{"compound": "hexagonal boron nitride", "system": "boron-on-nitrogen antisite (BN), in the +1 charge state with spin 1/2, roughly C1 point symmetry, at the measured lattice", "method": "DD-PBE0 on HSE06 geometries", "remark": "the state is in doubt", "net spin on all the B atoms [electrons]": 0.79, "net spin on all the N atoms [electrons]": 0.21}
{"compound": "4H-SiC", "space_group": "P63mc", "system": "B on Si's site next to Cl on C's site, 4H polytype, charge -1, spin 1/2, on the hexagonal site of C and the quasi-cubic site of Si, about C1 symmetry", "method": "DD-PBE0 on HSE06 geometries", "net spin on all the B atoms [electrons]": 0.00, "net spin on all the C atoms [electrons]": 0.30, "net spin on all the Cl atoms [electrons]": 0.02, "net spin on all the Si atoms [electrons]": 0.68}